First-principles data

| Compound | Space group | Case | Functional | Remark | Result |
|---|---|---|---|---|---|
| MnBr2 | C2/m | +1.6% biaxial strain in the (001) plane, other dimensions held | rVV10 | doubtful | hole conductivity effective mass (directional harmonic mean) 1.458 m_e |
| HfNbS4 | I-4m2 | at 5 GPa | MACE-MPA-0 (machine-learned potential) | - | average volume per atom 20.0 Å^3/atom |
| In6PAs5 | P3m1 | - | GFN1-xTB (tight binding) | without LO-TO splitting | highest-frequency Γ mode without LO–TO splitting 335 cm-1 |
| TlGaPAs | Pmm2, no. 25 | - | LDA | - | average volume per atom 24.3 Å^3/atom |